{"formula": "bare Cu(100) substrate", "case": "ordered monolayer of the phosphonic acid C10H6F17O3P (R-PO(OH)2 → RPO3* + H2, R = 1H,1H,2H,2H-perfluorodecyl), coverage 2.25 molecules nm⁻², 1 per surface cell", "xc": "r2SCAN+rVV10 on rev-vdW-DF2 geometries", "remark": "not checked against measurements", "grafting energy per molecule from the vapour onto the ungrafted surface (favourable when negative) [eV]": -2.38, "work function Φ of the uncoated substrate [eV]": 4.65}
{"formula": "pair of neutral W and Bi atoms in vacuum", "case": "lowest-energy spin-unrestricted solution found", "xc": "scalar-relativistic r2SCAN", "net unpaired electron count at an internuclear distance of 1.1 Å": 1, "net unpaired electron count at an internuclear distance of 1.2 Å": 1, "net unpaired electron count at an internuclear distance of 1.3 Å": 1, "net unpaired electron count at an internuclear distance of 1.4 Å": 1, "net unpaired electron count at an internuclear distance of 1.5 Å": 1, "net unpaired electron count at an internuclear distance of 1.6 Å": 3}
{"formula": "ion-pair production in the gas phase (e + Ru(CO)3(PF3) → Ru(CO)3⁺ + PF3⁻ + e)", "xc": "B2GP-PLYP-D3(BJ)//ωB97X-D3(BJ)", "remark": "not checked against measurements", "thermochemical onset at 0 K [eV]": 9.96}
{"formula": "GaN", "case": "K substituting for Ga", "xc": "r2SCAN with HSE06 band edges", "remark": "the host's gap may be too narrow", "(0/+) thermodynamic transition level above the valence band edge [eV]": 0.88, "(0/+) thermodynamic transition level below the conduction band edge [eV]": 2.33}